Simulation summary

Task: estimate the optB88-vdW//rev-vdW-DF2 result for Ni(EtCp)2 adsorbed on Al/Ni-terminated NiAl(110) precovered with 21.9 Ni per nm² (1.64 nm² cell) (remark: the same calculation in rev-vdW-DF2 missed its lab check on clean surfaces; the program warned about an electronic state; it binds differently on the clean surface).
Answer: change in adsorption energy from the clean surface (positive if weaker) -1.28 eV

Q: What does rev-vdW-DF2 give for OOH adsorbed on O-precovered Ru(0001) with 11.8 O atoms per nm² (surface cell area 1.02 nm²) (remark: this method missed its lab check on clean surfaces; an adsorbed state may be short-lived)?
A: The formation energy (against H2O(g) and H2(g)) is 3.39 eV.

Q: What does r²SCAN+rVV10 give for a bilayer of SnSSe (Se-Sn-S from the bottom) on GaSe with its upper layer shifted 5/6 of the cell's long diagonal from AbbA AcB stacking (letters read from the bottom, capitals for anions, all layers strained to one lattice, AbbA BaC stacking at 1/3) (remark: not checked against measurements)?
A: The energy relative to AbbA BaC stacking is 44.02 meV per unit cell, the interlayer spacing between the facing atomic planes is 3.629 Å and the electrostatic potential step (vacuum above minus below) is -336.6 mV.

Q: What does r²SCAN on HSE06 geometries give for La replacing Zr paired with Ti replacing Hf in HfZrO4 in Pc, #7 (polar orthorhombic phase, Hf and Zr in alternate (001) planes, charge -2, spin 1/2, about C1 symmetry, nucleus: Hf with 7 O at 2.05 to 2.27 Å, 3.56 Å from the atom with the most spin) (remark: hardly checked against measurements for such a metal; the isotropic part lacks core polarization)?
A: The isotropic ¹⁷⁷Hf hyperfine coupling a is 6.19 MHz and the axial ¹⁷⁷Hf hyperfine coupling b (A∥ = a + 2b) is 0.34 MHz.

Task: estimate the r²SCAN+rVV10 result for a surface Hf atom (bonded to 6 O, and to N of the adsorbate; 1.9 Å below the adsorbate-free surface's top heavy atom) beside reacted Sn(NMe2)4 (turned into C8H25N4Sn (with H from the slab, on Hf and O)) on hydroxylated (-111) surface of monoclinic HfO2 (2.3 terminal OH/nm², 2.3 bridging OH/nm², 2.3 H2O/nm²) (adsorbate coverage of 0.76 per nm²) (remark: other products may be lower).
Answer: shortest bond length Hf-O 2.05 Å, longest bond length Hf-O 2.19 Å and bond length Hf-N (to the adsorbate) 2.48 Å

Q: What does r²SCAN+rVV10 give for the etch step (*O)3SiCl + HF(g) → (*O)2SiClF + *OH (HF breaking the Si-O back bond) on (101) face of low cristobalite (SiO2) bearing 4.9 Cl atoms per nm² (1.63 nm² surface cell) (remark: this method missed its lab check on barriers)?
A: The activation barrier (from the adsorbed state) is 1.26 eV, the transition-state energy (relative to the separated reactants) is 0.97 eV, the reverse barrier is 0.49 eV and the overall barrier (largest rise from any state to a later one) is 1.26 eV.

Q: What does r²SCAN molecular dynamics give for the recoil ejection of Ga from the surface of rearranged form of bare β-Ga2O3(010) (kick 25° from the outward normal at a random open azimuth to the Ga atom, which has 4 Ga-O bonds to the surface and lies 0.29 Å below the highest atom, 1.37 nm² cell at 0 K, one trajectory after a recoil of 15.52 eV)?
A: The gain in potential energy (at 82.35 fs) is 9.53 eV, the gain in potential energy (at 99.75 fs) is 9.98 eV, the gain in potential energy (at 118.31 fs) is 10.42 eV and the gain in potential energy (at 137.75 fs) is 10.46 eV.

Task: estimate the DFT-r2SCAN result for an H interstitial near where SiO2 meets the (1-100) face of GaN (5.3 Å deep on the GaN side of interface 1, q = +1 bonds to 1 N, q = -1 bonds to 3 Ga) (remark: one site in one model; a metastable level in HSE06; the same calculation in HSE06 missed its lab check).
Answer: transition level above valence band of GaN (0/-1) 1.39 eV

Task: estimate the DFT-r2SCAN result for a Ga-on-As antisite paired with a vacancy on the As sublattice in zinc-blende GaAs in F-43m, #216 (lowest-energy configuration for each charge state).
Answer: relaxation volume (charge +1, Fermi level at the valence band top) 22.0 Å³, relaxation volume (charge +1, Fermi level at the conduction band bottom) 39.7 Å³, slope of the formation energy with tensile biaxial strain in the (001) plane (charge +1, Fermi level at the valence band top, minimum over orientations) -134 meV/%, slope of the formation energy with tensile biaxial strain in the (001) plane (charge +1, Fermi level at the valence band top, maximum over orientations) -72 meV/%, slope of the formation energy with tensile strain under uniaxial stress along [110] (charge +1, Fermi level at the valence band top, minimum over orientations) -69 meV/% and slope of the formation energy with tensile strain under uniaxial stress along [110] (charge +1, Fermi level at the valence band top, maximum over orientations) -9 meV/%

Q: What does DD-RSH-CAM give for Ag at an interstitial site in zircon-type HfSiO4 (remark: a lower state may be missing; the carriers may be the host's own; a further charge may be stable; this method missed its lab check)?
A: The lowest stable charge is -1 e.

Task: estimate the DFT-HSE06 result for Mg replacing Al paired with N replacing O in α-Al2O3 (charge +3, spin 1/2, about C1 symmetry, nucleus: Al with 6 O at 1.79 to 2.15 Å, 2.56 Å from the atom with the most spin) (remark: the isotropic part lacks core polarization).
Answer: principal ²⁷Al hyperfine value (smallest in size) 1.68 MHz, principal ²⁷Al hyperfine value (middle in size) 1.96 MHz and principal ²⁷Al hyperfine value (largest in size) 6.02 MHz

Q: What does DD-PBE0 on HSE06 geometries give for Y replacing La in hexagonal La2O3 (charge +1, spin 1/2, about C1 symmetry, nucleus: Y with 7 O at 2.19 to 2.92 Å, part of the defect, 2.92 Å from the atom with the most spin)?
A: The net spin on the atom (in its Voronoi cell) is -0.004 electrons.

Task: estimate the r²SCAN+rVV10 result for a rearranged form of bare monoclinic ZrO2(001), after adsorbing 8.4 HCl per nm² (1.07 nm² cell) (remark: a rebuilt layer, which a real surface needn't reach).
Answer: mean Bader charge before the modification (surface Zr bonded to 2 Cl of the added atoms) 2.60 e, mean Bader charge after the modification (surface Zr bonded to 2 Cl of the added atoms) 2.65 e, mean length of the intact back bonds to O before the modification (surface Zr bonded to 2 Cl of the added atoms) 2.102 Å and mean length of the intact back bonds to O after the modification (surface Zr bonded to 2 Cl of the added atoms) 2.134 Å

Task: estimate the r²SCAN+rVV10 result for the reaction H2O(g) → O(surface) + H2(g) on initially bare 4H-SiC(11-20), after adsorbing 7.5 O per nm² (1.07 nm² cell) (remark: this method missed its lab check on metals; a rebuilt layer, which a real surface needn't reach).
Answer: mean reaction energy (from zero up to this coverage) -1.94 eV

Task: estimate the DFT-PBEsol result for the band of the antisymmetric N-C stretch of CH3 bonded to N (mixed with the rock of CH3 bonded to N; the higher in wavenumber of 2 such; one mode per cell) at the reacting site before the step SiMe3* → SiMe2* + Me* (earlier: SiMe3(NMe2) dissociates at its bond to NMe2) on adsorbate-free Ir(111) (cell area 1.0 nm²).
Answer: mean length of the stretching bonds 1.464 Å

Q: What does HSE06 on r²SCAN geometries give for an O atom (bonded to 1 In and 2 Ga; 2.80 Å from the defect) at an O vacancy holding two H (charge 0; as two H on metals; the missing O was bonded to 2 In, 1 Ga and 1 Zn; nearest metals In at 2.0 Å, In at 2.2 Å, Ga at 2.3 Å, Zn at 2.8 Å and Ga at 3.3 Å) in amorphous mixed oxide of indium, gallium and zinc in the atomic proportions 3:1:2 (remark: such values missed their lab check; a learned potential made the glass; includes a lasting rearrangement of the glass)?
A: The quadrupole coupling C_Q of ¹⁷O is 5.52 MHz.

Task: estimate the ωB97M-V with measured sublimation enthalpies result for the reaction Pt(CH3)3Cp(g) + 8 HCOOH(g) → Pt(s) + 16 CO(g) + 15 H2(g) (remark: this method missed its lab check).
Answer: reaction enthalpy at 298 K 11.18 eV

Task: estimate the optB88-vdW//rev-vdW-DF2 result for the reaction Cu(hfac)(vtms)* → Cu(CF3C(O)CC(CF3)O)(vtms)* + H* on Al-terminated θ-CuAl2(001) precovered with 1.6 CH3CH(CH2)CH3 per nm² (1.83 nm² cell, hfac: hexafluoroacetylacetonate, vtms: vinyltrimethylsilane, SiC5H12) (remark: the same calculation in rev-vdW-DF2 missed its lab check on clean surfaces' barriers; the layer has a lower arrangement that the search missed).
Answer: activation barrier from the adsorbed reactant 2.47 eV and energy of the transition state relative to the gas-phase reactant -1.62 eV

Q: What does ωB97X-D3(BJ) give for the gas-phase silylation NbH3Cp2 + SiH4 → NbH3(SiH3)Cp + CpH?
A: The reaction entropy at 298 K and 1 bar is 71.1 J/(mol K) and the zero-point contribution to the reaction enthalpy is -4.8 kJ/mol.

Q: What does DFT-r2SCAN give for Be on Ru's site in amorphous Ru50Ti50 (mean over sites) (remark: this method missed its lab check; a learned potential made the glass; sites were chosen for an easy hop of the host's atom)?
A: The activation energy of the vacancy hop relative to Ru's own (barrier difference less binding) is 0.15 eV.

Task: estimate the binary-encounter-Bethe (BEB) theory on G0W0 levels//ωB97X-D3(BJ) result for gaseous BH2Br (name: bromoborane) (remark: not checked against measurements).
Answer: electron energy at the peak of the ionization cross section 63 eV

Q: What does PBEsol at r²SCAN's lattice give for C replacing N paired with a N-on-O antisite in Si2N2O in Cmc21, #36 (defect charge +2, C1 point symmetry)?
A: The bond length C-N (at the defect) is 1.336 Å.

Task: estimate the HSE06 ΔSCF on r²SCAN+rVV10 geometries result for a Cl atom (bonded to Zr) of intact adsorbed ZrCl4 on hydroxylated anatase TiO2(001) surface (4.7 terminal OH/nm²) (adsorbate coverage of 0.78 per nm²) (remark: not checked against measurements; the real surface's full reconstruction is left out).
Answer: core-level Cl 2p3/2 binding-energy shift (relative to Cl bonded to Zr in gaseous ZrCl4) -2.78 eV

Q: What does PBE0-D3(BJ)//ωB97X-D3(BJ) give for the gas-phase ion-pair formation e⁻ + Cr(CO)5(CNMe) → Cr(CO)5⁺ + CNMe⁻ (as loosely held pieces) + e⁻ (CNMe: methyl isocyanide) (remark: not checked against measurements; the double hybrid and the other functionals disagree; a ground state's spin is unsure)?
A: The thermochemical threshold energy at 0 K is 10.33 eV.

Q: What does PBEsol ΔSCF on r²SCAN+rVV10 geometries give for a C atom (bonded to 3 C and O) of intact adsorbed tBuOH on NiSi(010) (clean surface, Pnma indexing, b = shortest axis) (adsorbate coverage of 0.89 per nm²) (remark: its lab check passed, but had no case like this; the thin slab distorts; the surface is metastable, as it has a lower form)?
A: The core-level C 1s binding energy (from the Fermi level, calibrated to one measured line) is 287.35 eV.

Q: What does r²SCAN+rVV10//rev-vdW-DF2 give for the reaction Hf(N(CH3)2)(NH3)(Cp)* → Hf(NH3)(Cp)* + N(CH3)2* on Hf/N-terminated HfN(100) (remark: the same calculation in rev-vdW-DF2 missed its lab check)?
A: The activation barrier from the adsorbed reactant is 1.21 eV.

Task: estimate the rev-vdW-DF2 result for an ordered monolayer of the carboxylic acid C11H5F17O2 (R-COOH → RCOO* + ½ H2, R = 1H,1H,2H,2H-perfluorodecyl) on pristine (110) face of RuAl (2-molecule cell, 2.28 molecules/nm²) (remark: this kind of calculation missed its lab check; r2SCAN+rVV10's magnetism here may be an artefact; such changes were mostly too negative).
Answer: change in work function on coating -0.45 eV

Q: What does rev-vdW-DF2 give for the reaction Rh(CH2CHCH2)(CO)* → Rh(CH2CHCH2)* + CO* on Si-terminated MnP-type RhSi(011) (axes b < a < c) precovered with 6.3 Cl per nm² (surface cell area 1.58 nm²) (remark: this method puts whole depositions too far uphill)?
A: The reaction energy (each species adsorbed separately) is -0.12 eV.

Task: estimate the spin-polarized r²SCAN+rVV10 on geometries relaxed without spin result for a shorted FeCAP made of (001)-oriented Pca21 Hf0.5Zr0.5O2 and (111)-oriented, tantalum-terminated TaN electrodes (8 cation planes thick, ordered alloy, rock-salt TaN strained to fit the film, abrupt single-domain model, polarization counted from cubic fluorite, with 1/2 O added for each outermost cation at its top interface) (remark: not checked against measurements; an electrode reconstructed).
Answer: energy difference between the polarities (polarized up minus down) 0.34 J/m²

Task: estimate the DFT-r2SCAN result for a Zn atom (neighbours O at 1.91, 1.91 and 2.09 Å; H at 1.64 Å; nearest metal Zn at 3.05 Å; 1.64 Å from the defect) at interstitial H (charge -1; as H on metal; nearest metals Zn at 1.6 Å, In at 1.9 Å, In at 2.8 Å, Ga at 3.1 Å and In at 3.4 Å) in amorphous mixed oxide of indium, gallium and zinc in the atomic proportions 3:2:1 (remark: such values missed their lab check; a learned potential made the glass; usually not the lowest form at this charge; includes a lasting rearrangement of the glass).
Answer: quadrupole coupling C_Q of ⁶⁷Zn 22.5 MHz and field-gradient asymmetry η 0.65

Task: estimate the DFT-PBEsol result for adsorbed atomic B on the (111) surface of Cu in Fm-3m, #225 (B adsorbed in the fcc site at the terrace center, coordinated to 3 terrace Cu atoms, on unreconstructed stepped (557) with 12.4 Å terraces and close-packed, square-microfacet A steps, one B every 7.6 Å along the step direction) (remark: not checked against measurements).
Answer: energy relative to its best terrace site 0.00 eV

Q: What does ωB97M-V/C-PCM//B3LYP-D4 give for the aqueous cleavage of the Ge-O bond of Ge(GeH3)3-OGeH3 (a cluster model of germanium's native oxide) by HF with H3O⁺ (associative route in 1 M pre-associated etchant with 3 extra explicit solvent waters) (remark: this method missed its lab check; no saddle was found, so a constrained structure stands in for it)?
A: The Gibbs energy of the second transition state relative to the separated reactants (Ge-O breaks, 25 °C) is 14.2 kJ/mol.